When a surface Hf atom (bonded to 4 F and O, and to 2 N of the adsorbate; 0.4 Å above the adsorbate-free surface's top heavy atom) beside intact adsorbed Ta(NMe2)5 on fluorinated (-111) face of monoclinic-phase HfO2 carrying 18.3 fluorine atoms per square nanometer (adsorbate coverage of 0.76 per nm²) is calculated with PBEsol ΔSCF on r2SCAN+rVV10 geometries (remark: its lab check passed, but had no case like this; the surface is metastable, as it has a lower form; a bond of the surface opens; less sure for a transition metal in a compound), the Hf 4f7/2 binding energy shift relative to the substrate peak is 0.75 eV.